1. gaseous GaCp3, name: tris(cyclopentadienyl)gallium: ωB97X-D3(BJ) smallest gallium–carbon internuclear separation (central atom to ligand) 2.016 Å, longest center-to-ligand Ga–C distance 3.269 Å, θ(Cp-Ga-Cp) 120 deg